Simulation summary

When orthorhombic ordered Zr₀.₅Hf₀.₅Ge (space group #47) is calculated with DFT (PBE), the cell volume per atom is 19.2 Å^3/atom.